AuNi2 (I4/mmm, tetragonal) by EAM (force field) => average volume per atom 13.0 Å^3/atom
YWO4 (Cmmm, orthorhombic), biaxially strained by -2% in the (001) plane by BEEF-vdW => electronic DOS in a window of about ±0.2 eV centered on the Fermi energy 0.435 states/eV per atom, strain energy 9.576 meV per atom, ⟨σ∥⟩ (tension positive) -5.553 GPa
La4Au3Zn (P4/mmm, tetragonal), at p = 8 GPa by DFT (PBEsol) => average volume per atom 23.2 Å^3/atom
CaPd2Pt2Ag (Imm2, orthorhombic) by DFT (PBEsol) => theoretical band gap Eg 0.00 eV
Al2Te3 (Imm2, orthorhombic) by HSE06 hybrid DFT => theoretical Eg (direct) 1.804 eV; vs observed: Al2Te3 (wurtzite, P63mc): optical gap 2.2 eV (300 K)
Zn3AgCu2 (P4/mmm, tetragonal) by HISS+SOC (remark: doubtful: it relaxed to a cell whose proportions differ from the given one's by over 8%) => electronic DOS in a window of about ±0.2 eV centered on the Fermi energy 0.213 states/eV per atom
YHfPt4Ga2 (P-6m2, hexagonal) by DFT (PBEsol) => lowest optical phonon frequency at Γ (imaginary shown as negative) 62.00 cm-1, ρab (phonon-limited, 300 K) 18.12 μΩ-cm, c-axis resistivity due to electron-phonon scattering at 300 K 58.52 μΩ-cm, electron-phonon interaction constant lambda 0.400, mean free path of electrons at 300 K 7.011 nm
La2O2Te (I4/mmm, tetragonal) by r2SCAN meta-GGA => bulk elastic modulus 73 GPa
NaRb2TlF6 (R-3, rhombohedral), biaxially strained by -1.5% in the (0001) plane by HSE06 hybrid DFT => theoretical band gap Eg 5.71 eV
AuPd2In (P4/mmm) by PET-OMAD-S (machine-learned potential) => average volume per atom 16.2 Å^3/atom
BaMg3La2 (P4/mmm), -4.5% uniaxial strain along [110] by r2SCAN meta-GGA => mean strain normal to the load axis 1.048 %
CdTe, [001]–[110] shear strain: +3.38% by SCAN => theoretical Eg (direct) 0.881 eV; vs observed: unstrained CdTe (zinc blende, F-43m): band gap 1.5 eV